DFT results

When an isolated pair of neutral Si and Cl atoms (lowest electronic state found, relative to the separate atoms) is calculated with scalar-relativistic LDA (remark: not checked against measurements), the interatomic potential at 1.5 Å is 1.520 eV, the interatomic potential at 1.6 Å is -1.513 eV and the interatomic potential at 1.8 Å is -4.415 eV.

We ran scalar-relativistic LDA on the titanium–lanthanum neutral-atom pair in isolation (lowest state found, E(AB) − E(A) − E(B)) (remark: not checked against measurements) and found that its interatomic potential at 1.3 Å is 39.42 eV, its interatomic potential at 1.4 Å is 24.00 eV, its interatomic potential at 1.5 Å is 13.85 eV, its interatomic potential at 1.6 Å is 6.973 eV, its interatomic potential at 1.8 Å is -0.452 eV and its interatomic potential at 2 Å is -3.070 eV.